Within SOGGA, GdSc₃In₂N₆ (P3m1) is found to have a net magnetic moment of 0.58 μB/atom. Within GGA-PBEsol, Sr₅BaO₆ (C2/m) is found to have an elastic Debye temperature of 405.8 K. ZrCu₂Ni₂Ga (Imm2) (+1% biaxial strain in the (001) plane) was studied in HSE06 hybrid DFT, where its density of states within about 0.2 eV of the Fermi level equals 0.573 states/eV per atom, its energy relative to the unstrained cell equals 1.713 meV/atom and its mean in-plane stress, positive in tension equals 1.871 GPa. Within GGA-PBEsol, CoSn₄ (Ccce) is found to have a formation energy of -0.12 eV/atom.